Within r²SCAN with HSE06 band edges, Mn incorporated on the Mg sublattice (Mn_Mg) in CuMg2GaSe4 in I-42m (in the growth that favours it most) is found to have a formation energy at the VBM for charge state +2 of 0.78 eV, a formation energy at the VBM for charge state +1 of 0.20 eV and a formation energy at the VBM for charge state 0 of -0.01 eV.

alpha-SrCN2 in Pnma (at 300 K) was studied in r2SCAN, where its median vg (heat carriers, highest-κ direction) equals 2.1 km s⁻¹ and its median lifetime of heat-carrying phonons along the direction of highest thermal conductivity equals 12 ps.

YFeGa in C2/m was studied in r2SCAN, where its Curie transition temperature equals 361 K, its magnetic ordering temperature in the mean-field approximation equals 658 K, its Curie–Weiss temperature equals 658 K, its spin stiffness D equals 289 meV Å² and its Aex equals 3.6 pJ/m.

Within r²SCAN+rVV10 shifted to the HSE06 gap, Pb2Cu2Br7 in C2/m is found to have an absorption coefficient at 589 nm from direct transitions of 20 per μm.